Computed values

Compound, Space group, Case, Functional, Remark, Result
InPd6Mn, Cmmm, -, r2SCAN, doubtful: it includes the strain energy of another functional's geometry, total energy with respect to the I4mm-ordered phase 0.424 meV/atom
ordered GaTe0.5Se0.5, P6_3mc, "(0001) biaxial strain, ε = -0.8%", PET-OMat-S+D3(BJ) (machine-learned potential), -, elastic strain energy 1.042 meV/atom; half-trace of the in-plane stress tensor (compression negative) -0.780 GPa